| formula | system | theory | remark | q_ads (Bader) [e] | adsorption-induced work function change [eV] | harmonic ν_max of the adsorbate [cm-1] |
|---|---|---|---|---|---|---|
| Ru(CH2CHCHCH2)(PhEt) adsorbed on Ru(0001) precovered with 5.0 O per nm² | 1.59 nm² cell, PhEt: ethylbenzene | rev-vdW-DF2 | a pose with a barely broken bond is lower; an adsorbed state may be short-lived | -0.12 | -1.20 | 3094 |